Calculated properties

The (11-23) surface of Ta8Ir in R-3 was studied in r2SCAN+rVV10, where its surface energy per unit area equals 3.00 J m-2.
The (11-20) surface of Lu2Co12P7 in P-6, no. 174 was studied in r²SCAN, where its surface energy per unit area equals 2.23 J m-2.
The (111) surface of Ca3WO6 in P2_1/c, no. 14 was studied in r2SCAN+rVV10, where its surface energy per unit area equals 1.38 J m-2.
Within r²SCAN, the (331) surface of ordered Mg0.75Hg0.25S in P-43m, no. 215 (remark: may be polar) is found to have a surface energy per unit area of 0.71 J m-2.
The (111) surface of L21 Au2HfIn was studied in PBEsol, where its surface energy per unit area equals 1.09 J m-2.
The (111) surface of Sr6Bi3O in Cmc2_1, no. 36 was studied in r2SCAN+rVV10, where its surface energy per unit area equals 0.53 J m-2.
Within r²SCAN, the (001) surface of V3GaN in Cmcm, no. 63 is found to have a surface energy per unit area of 2.14 J m-2.
The (10-11) surface of δ-AuSn in P6_3/mmc, no. 194 was studied in r²SCAN, where its surface energy per unit area equals 0.65 J m-2.